PBE+D3(BJ) gives a freestanding sheet of Bi₂MnTe₄ (R-3m, No. 166) (thickness of 2 layers) a cleaving energy of 0.4 J/m².